Calculations on a Ni atom (in C8H18N2Ni; bonded to H and 2 N, and to 2 Si of the surface) of the adsorbed product of the step Si-H* + Ni(iPr-amd)2 → Si-Ni(iPr-amd)* + HiPr-amd (iPr-amd = N,N'-diisopropylacetamidinato) on (2×1)-reconstructed Si(100) surface with each dimer atom capped by one H (adsorbate coverage of 0.85 per nm²) with r2SCAN ΔSCF on r2SCAN+rVV10 geometries (remark: not checked against measurements; the product may have lower forms; less sure for a transition metal in a compound) yield a Ni 2p3/2 core-level shift with respect to Ni bound to 4 C atoms in gaseous Ni(CO)₄ of -4.01 eV, an initial-state contribution to the Ni 2p3/2 core-level shift relative to Ni bonded to 4 C in gas-phase Ni(CO)₄ of -2.20 eV and a final-state relaxation contribution to the Ni 2p3/2 chemical shift from nickel bonded to 4 carbon atoms in the free Ni(CO)₄ molecule of -1.81 eV.
Calculations on a surface Ni atom (bonded to 6 Si, and to Ti of the adsorbate; 1.5 Å below the adsorbate-free surface's top heavy atom; one of 2 alike) beside intact adsorbed TiI4 on bare Pnma-NiSi(010) (shortest cell edge along b) (adsorbate coverage of 0.89 per nm²) with RPBE ΔSCF on r2SCAN+rVV10 geometries (remark: its lab check passed, but had no case like this; the thin slab distorts; the surface is metastable, as it has a lower form; partly dissociated, with a bond stretched by over 18%; at best metastable, as a reacted form is lower) yield a Ni 2p3/2 core-level shift with respect to the substrate line of -0.41 eV.